DFT results

Crystal & Symmetry & System & Theory & Remark & Result \\
\hline
orthorhombic perovskite barium cerate (001) surface & Pnma & - & r2SCAN meta-GGA & - & surface energy 0.83 J/m2 \\
Y4InN3 & P63/mmc & - & r2SCAN meta-GGA & - & density 5.95 g/cm³; energy above competing phases 31 meV/atom; cohesive energy 5.76 eV/atom; states at Fermi level 0.22 per eV per atom \\
triclinic AlMoSb11As11Te36 & P1 & - & r²SCAN+rVV10 & - & energy of formation -0.06 eV/atom \\
monoclinic Ba2LaC10O3 & P21/c & - & r2SCAN meta-GGA & - & net moment 0.00 μB/atom \\
orthorhombic Th5Be4Ga2Ge2Si3 (010) surface & Cmcm & - & r2SCAN meta-GGA & - & surface energy 1.15 J/m2 \\
cubic VIrGe & F-43m & - & r2SCAN meta-GGA & - & volume 16.2 Å³/atom \\
tetragonal La3Ga14Pb2 & I4/mmm & - & r2SCAN meta-GGA & with spin-orbit coupling & energy above competing phases 31 meV/atom \\
cubic SrVO3 & Pm-3m & (001) surface, sites: 1 & RPA, on RPBE's structures & - & adsorption energy of CO in the RPA -0.39 eV \\
orthorhombic Dy2Ru2Sn (001) surface & Immm & - & r2SCAN meta-GGA & on (001), next to Dy and Ru & energy of N2's fragments side by side in r2SCAN -3.17 eV \\
cubic MgTiPt2 & Fm-3m & element: Mg & r²SCAN, with a core hole & - & mean Mg 2p3/2 binding energy with a core hole 48.88 eV; range of the Mg 2p3/2 binding energies over the sites 0.00 eV \\
CsLa2PS2 & P63/mmc & - & r²SCAN+rVV10 & - & bulk modulus 50 GPa \\
orthorhombic ordered Ta0.2Nb0.8C (105) surface & Immm & - & the study of adsorption in HSE06 (starting from r²SCAN's structures) & - & adsorption energy of H by HSE06 0.06 eV \\